DFT results

Compound, Symmetry, Functional, Result
AgPtAu, No. 15, DFT-r2SCAN, average distance between Ag and its 12 nearest neighbours 2.865 Å; average distance between Pt and its 12 nearest neighbours 2.859 Å
AgPt3Au2, No. 5, DFT-r2SCAN, average distance between Ag and its 12 nearest neighbours 2.849 Å; average distance between Pt and its 12 nearest neighbours 2.840 Å
Nb4ZnAg2Al6Si3, No. 25, DFT-PBEsol, average distance between Ag and its 12 nearest neighbours 2.804 Å